1. the reaction CO* → C* + O* on Si/Ti-terminated Ti5Si3(0001): harmonic transition-state theory on RPBE//rev-vdW-DF2 (remark: the program warned about an electronic state) log10 k_fwd (s⁻¹) at 200 °C 2.4, log10 k_fwd (s⁻¹) at 300 °C 4.3, log10 k_fwd (s⁻¹) at 400 °C 5.6, log10 of the reactive sticking coefficient at 300 °C 0.0
2. amorphous In2O3, In atom (bonded to 6 O; 3.55 Å from the defect) at interstitial H (charge -1; as H on metal; nearest metals In at 1.9 Å, In at 2.0 Å, In at 2.9 Å, In at 3.3 Å and In at 3.4 Å): DFT (r2SCAN) (remark: not checked against measurements; a learned potential made the glass; the structure isn't a minimum in HSE06; usually not the lowest form at this charge; without the cell's charged background, about 0.2 eV higher per unit of positive charge; with the core hole its sign may differ) initial-state indium 1s core-electron binding energy minus its mean value in the film without defects -0.53 eV, In 1s binding energy shift in the initial-state approximation, relative to the same atom without the defect -0.04 eV
3. α-Al2O3 in R-3c, point defect Au_Al, charge 0, spin 1, about C3 symmetry, nucleus: Al with 6 O at 1.86 to 2.00 Å, 2.74 Å from the atom with the most spin: DD-PBE0 on HSE06 geometries ²⁷Al quadrupolar coupling constant 3.65 MHz, net spin within the atom's Voronoi cell -0.005 electrons
4. zinc-blende-type Al0.67Sc0.33N alloyed with Zn and Si at cation fractions of 8.33% and 8.33%, respectively, zero external stress, random alloy modelled by one Al24Sc16Si4Zn4N48 SQS: DFT (r2SCAN) (remark: not checked against measurements) a-axis lattice parameter 4.535 Å
5. polar orthorhombic HfO2 in Pca2_1, H_i–Si_Hf pair, charge 0, spin 1/2, about C1 symmetry, nucleus: O with 1 Si at 1.64 Å and 2 Hf at 2.12 to 2.23 Å, 1.64 Å from the atom with the most spin: hybrid DFT (HSE06) (remark: this charge is never the stable one; the electron may be partly the host's own) oxygen-17 hyperfine interaction tensor eigenvalue closest to zero -19.8 MHz, ¹⁷O A-tensor eigenvalue of intermediate magnitude -20.3 MHz, ¹⁷O HFC principal value Aii (greatest in magnitude) -37.0 MHz, core-polarisation term of the isotropic ¹⁷O HFCC 3.83 MHz
6. amorphous Al2O3/amorphous InGaZnO4 heterostructure, added Cl atom (bonded to 2 Ga at 2.55 to 2.62 Å and 1 In at 2.58 Å; 2.0 Å into the amorphous InGaZnO4 from the interface) at an O vacancy with added 2 Cl (charge 0; 0.4 Å into the amorphous InGaZnO4 from the interface) in a stack: PBEsol ΔSCF on HSE06 geometries (remark: atoms' shifts narrowly missed their lab check; one small model of the interface; includes a wider rearrangement of the stack) Cl 2p3/2 peak position (binding energy, amorphous InGaZnO4 VBM at zero, calibrated to one experimental peak) 196.99 eV
7. aqueous Sn(OH)F2-OSn(OH)3 + HCl reaction (Sn–O cleavage, SnO2 cluster model), 3 extra explicit H2O, [preassociated etchant] = 1 M, via initial coordination of the entering group to the metal: PBE0-D3(BJ)/SMD//B3LYP-D4 (remark: this method missed its lab check; the metal has fewer neighbors than in many solids, so may react far more easily than its film; the metal may hold too few waters; ωB97M-V's barriers on metals are below measured ones; forms with a further bridge, which can be much lower, were left out) Gibbs free energy barrier at 25 °C (largest rise from the reactants or any preceding minimum) 55.8 kJ mol⁻¹, log₁₀(k_TST/s⁻¹) per bond (25 °C, [preassociated etchant] = 1 M) 3.0
8. Ge–O bond cleavage in Ge(OH)3-OSiH3, a cluster model of oxidized SiGe, via acidic hydrolysis with H3O⁺ in aqueous solution, extra explicit waters: 2, etchant: 1 M, mechanism: associative: r²SCAN-D4/SMD//B3LYP-D4 (remark: this method missed its lab check; in ωB97M-V/SMD it lies below a neighboring minimum, so is no barrier from that side; probably too high, as the hydronium must stay beside the bond) G_rel of the Ge–O bond-forming, H-transfer transition state TS1 (25 °C, zero at separated reactants) 29.9 kJ mol⁻¹
9. reactant complex of the gas-phase protolysis Pt(CH3)(cod)F + HF → Pt(cod)F2 + CH4, singlet; cod: 1,5-cyclooctadiene: ωB97X-D3(BJ) H-C bond distance (bond that forms during the reaction) 4.18 Å, H–C Mayer BO (bond made in the reaction) 0.00
10. amorphous GeSe2, reaction Ge-Se + NH3 → Ge-NH2 + H-Se of one molecule with one Ge-Se bond, at one 2.4 Å bond picked for a low transition state, with the attacked Ge bonded to 4 Se, and the leaving Se to 2 Ge at an angle of 79° to the bond, at the transition state: r²SCAN+rVV10 (remark: a learned potential made the glass; a higher saddle may lie on the way) imag. freq. (rest of host fixed) 240 cm⁻¹, distance between the attacked Ge and the leaving Se 4.28 Å, d(Ge–N) between the attacked atom and the N from the molecule 1.84 Å, internuclear distance r from the transferred H to the N of the attacking molecule 2.30 Å, Se(leaving)–H(transferred) distance 1.48 Å
11. the aqueous cleavage of the Si-N bond of Si(NH2)3-N(SiH3)2 (a cluster model of silicon nitride) by HF with H3PO4, 3 further explicit waters, etchant at 1 mol/L, its parts already together, associative path: LC-ωPBE-D3(BJ)/SMD//B3LYP-D4 (remark: this method missed its lab check; no saddle was found, so a constrained structure stands in for it) Gibbs energy of the fifth transition state relative to the separated reactants (Si-O forms, 25 °C) -52.2 kJ/mol
12. polar orthorhombic (Pca21) Hf0.5Zr0.5O2 with Si on 6.25% of the cation sites and Ce on 6.25% of the cation sites, zero external stress, random alloy modelled by one Hf14Zr14Si2Ce2O64 SQS: r²SCAN+rVV10 (remark: not checked against measurements) polycrystalline bulk modulus in the Hill approximation 183 GPa, polycrystalline shear modulus in the Hill approximation 85 GPa